Calculated properties

TiPtAu (P4/nmm); PBEsol+DMFT; largest lasting moment of a d shell in the paramagnet: 0.108 μB; largest instantaneous moment of a d shell: 1.570 μB; mass enhancement of the quasiparticles: 1.115
BeAg₂Br₄ (I-42m); PBEsol; bulk modulus: 18 GPa